inverse spinel zinc orthostannate (P4122, No. 91), Pd_Sn center / r²SCAN / palladium Bader net charge at a total defect charge of +1: 1.51 e / palladium Bader net charge at a total defect charge of 0: 1.47 e / palladium Bader net charge at a total defect charge of -1: 1.24 e